PBEsol run on CCrNNb [P3m1], with the lattice vectors of NbWCN (remark: doubtful) finished: DOS within ~0.2 eV of E_F = 0.235 states/eV per atom, Fermi velocity averaged over the Fermi surface = 2.282 10⁵ m/s
PBE run on Ti2W [I4/mmm] finished: DOS within ~0.2 eV of E_F = 1.701 states/eV per atom, Fermi velocity averaged over the Fermi surface = 2.747 10⁵ m/s